Simulation summary

r2SCAN+rVV10 run on polar orthorhombic HfO₂ (space group 29) with a cation-site Ti fraction of 6.25%, biaxially strained (-2%) (111) film, single Hf₃₀Ti₂O₆₄ SQS, coherent polarization reversal through the tetragonal structure finished: mean anion displacement relative to the cations = 0.597 angstrom, path-averaged effective charge of an anion = -1.96 e
detailed balance with unit sticking on rev-vdW-DF2 run on [CH3][N]1[SiH]2[N]([CH3])[C]12[CH3] adsorbed on Ni(111) (remark: this method missed its lab check on binding energies; some starts fell apart, so it may be short-lived) finished: log10 of the rate constant for desorption in s⁻¹ at 200 °C = -19.9, log10 of the rate constant for desorption in s⁻¹ at 300 °C = -13.4, log10 of the rate constant for desorption in s⁻¹ at 400 °C = -8.8
r2SCAN+rVV10 run on a shorted capacitor of polar (Pca21) Hf0.5Zr0.5O2 (001) between Si-ended CoSi2(001) electrodes, 8 cation planes thick, ordered alloy, fluorite-type CoSi2 strained to fit the film, abrupt single-domain model, polarization counted from cubic fluorite, with 1/2 F added for each outermost cation at its top interface, at the top electrode (remark: this method missed its lab check; the electrode is strained by up to 5.1%; an electrode reconstructed; includes any change in the interface's bonding) finished: change in electron Schottky barrier height on polarization reversal (P away from minus toward the electrode) = 0.03 eV, λ_eff of the electrode/film interface = 0.003 angstrom
LAK on r2SCAN geometries run on amorphous oxide with a metal composition of In:Ga:Zn = 5:1:6, metal with a share of the trapped electrons at interstitial H (charge -1; with two electrons trapped on metals) (remark: such values missed their lab check, which had only other elements; a learned potential made the glass; most sites may ionize in a larger cell; some sites aren't minima in HSE06; most sites include a lasting rearrangement of the glass; most sites are probably less stable than at charge +1) finished: unsigned ¹¹⁵In QCC (C_Q), avg. of the 6 sites with In–O CN of 5 = 285 MHz
a mean-field microkinetic model on optB88-vdW//rev-vdW-DF2 (worse than guessing on published processes) run on thermal ALD of CuAl2 on Al/Cu-terminated θ-CuAl2(101) from Cu(acac)2, then Al(CH3)3, then H2, doses: 10 Pa for 2 s then 100 Pa for 10 s then 100 Pa for 10 s, with 5 s purges, acac: acetylacetonate (remark: this model missed its lab check; growth from the precursor alone may be false; the precursor already loosens a ligand as it lands; the model has no sink for the precursor's carbon, so any that stays limits growth; saturation is unsure, as dense layers rebuild the surface; self-limited growth, off the film's composition, with solid Al2O3 favoured; not yet steady) finished: net number of Al atoms deposited per unit area per cycle at 400 °C = 2.6 atoms/nm², net number of Cu atoms deposited per unit area per cycle at 400 °C = 0.80 atoms/nm²
HSE06 on r2SCAN+rVV10 geometries run on substrate-free ZrO₂ film with a thickness of 3 cation layers, cut parallel to the (001) plane of the polar Pca21 crystal, polarized along c, with F⁻ adsorbates on the positive surface and fluorine substituted for oxygen on the negative, each at a coverage of 1 per 27 Å² (remark: not checked against measurements; the bare film is only metastable) finished: energy change relative to the clean slab per surface charge pair added, with HF uptake and H₂O release (negative if favourable) = -3.781 eV, ionisation energy minus that of the adsorbate-free film (taken from the bulk valence band edge, mean of both sides) = 0.00 eV
TASK on r2SCAN+rVV10 geometries run on hexagonal 2H-WSe₂ (P63/mmc) with Se sites 2.08% occupied by Br (6.7×10²⁰ dopants/cm³), layered bulk crystal, periodic neutral dopants, pristine r2SCAN+rVV10 cell, no SOC (remark: not checked against measurements) finished: total spin moment per impurity = 0.33 Bohr magnetons, atom-resolved magnetic moment M(Br) = 0.01 Bohr magnetons, local magnetic moment on the neighbors of Br = 0.26 Bohr magnetons
RPBE on rescaled rev-vdW-DF2 geometries run on Pd-substituted NbSi₂(101̄2) (Si-terminated, one Si → Pd, site depth 4.1 Å) (remark: the same calculation in rev-vdW-DF2 missed its lab check on pure metals) finished: substitutional formation energy E_form (Pd supplied by solid palladium, Si removed to solid silicon) = 1.40 eV
RPBE run on H at the Σ5 (310)[001] symmetric tilt grain boundary in fcc Al, solute coverage of 0.99 nm⁻² (remark: the same calculation in r2SCAN missed its lab check) finished: lowest segregation energy E_seg,min with respect to the most stable solute site in bulk Al (negative if bound) = -0.28 eV
r2SCAN meta-GGA run on amorphous oxide with a metal composition of In:Ga:Zn = 1:1:4, O atom (bonded to 1 In, 1 Ga and 1 Zn; 2.92 Å from the defect) at an O vacancy holding two H (charge 0; as two H on metals; the missing O was bonded to 1 In, 1 Ga and 2 Zn; nearest metals Ga at 1.8 Å, Zn at 2.1 Å, In at 2.4 Å, Zn at 2.6 Å and Ga at 3.3 Å) (remark: such values missed their lab check; a learned potential made the glass) finished: ¹⁷O QCC (C_Q) = 4.99 MHz, electric field gradient asymmetry parameter = 0.54
HSE06 on r2SCAN geometries run on glassy Ga₂O₃, Ga atom (bonded to 5 O at 1.90 to 2.02 Å), sample 6, generated by quenching, no defect introduced (remark: such values missed their lab check; a learned potential made the glass; the sign means little, as η is near 1) finished: ⁷¹Ga NMR quadrupolar coupling parameter C_Q = -19.0 MHz
DFT (PBEsol) run on α-cristobalite SiO₂(101) surface with 4.9 single silanol groups per nm², band of the Si-O stretch of OH bonded to Si (mixed with the bend of OH bonded to Si; motion of the slab's own bonds; the lower in wavenumber of 2 such; 2 modes per cell) at the reacting site before the step O-MoOCl3* + H2O → O-MoOCl2(OH)* + HCl (earlier: MoOCl4 binds at O-H and loses Cl as HCl), cell covering 1.6 square nanometres (remark: not checked against measurements; less sure, as it couples to atoms that were held; rough, from few k-points) finished: integrated IR absorption intensity per cell, summed over both in-plane polarisations = 820 km/mol